decomposition of *IrH(PF<sub>3</sub>)<sub>4</sub> to *IrH(PF<sub>3</sub>)<sub>3</sub> and *PF<sub>3</sub> on NH-modified Ir(111) (NH coverage 5.6 nm⁻²), cell cross-section 1.61 nm^2 by RPBE//rev-vdW-DF2 (remark: the layer has a lower arrangement that the search missed; the barrier may be too high, as the path starts above the reactants' lowest state; the layer rearranges into a higher form than its reference, and a lower one may exist; the search may have missed a lower arrangement of the layer; a lower path, on which other bonds change too, may exist; only an estimate, as no saddle converged; the reactant is unbound in this method, so this means little) => forward activation barrier from the adsorbed reactant 1.98 eV
reaction Ru(C6H6)(tmm)* → Ru(tmm)* + C6H6* on Ru(0001) precovered with 10.1 O per nm², 1.59 nm² cell, tmm: trimethylenemethane by rev-vdW-DF2 (remark: this method missed its lab check on clean surfaces' barriers; the path may rise further; only an estimate, as no saddle converged) => forward activation barrier from the adsorbed reactant 0.71 eV, transition-state energy referenced to the vapour-phase reactant -0.35 eV
surface reaction CH<sub>3</sub>CH<sub>2</sub>I* → C<sub>2</sub>H<sub>5</sub>* + I* on the (110) face of molybdenum with 1.1 preadsorbed C6H5CH3 per nm², cell cross-section 1.75 nm^2 by RPBE//rev-vdW-DF2 (remark: further bonds break past the saddle) => forward activation barrier from the adsorbed reactant 0.23 eV, E<sub>a</sub>,rev (from separately adsorbed products) 1.92 eV
scission of surface-bound RhCl(PF3)2 into surface-bound RhCl(PF3) and PF3 on Rh(111) predosed with B to 23.5 atoms/nm², surface cell area 1.57 nm² by rev-vdW-DF2 (remark: this method missed its lab check on clean surfaces' barriers; the surface itself rearranges; a bond is so stretched that an adsorbate may be little more than its pieces; the layer rearranges into a higher form than its reference, and a lower one may exist; it may split as it lands; the layer has a lower arrangement that the search missed; the barrier may be far too high, as the path may not begin at the reactant's lowest pose; the search may have missed a lower arrangement of the layer) => forward activation barrier from the adsorbed reactant 1.05 eV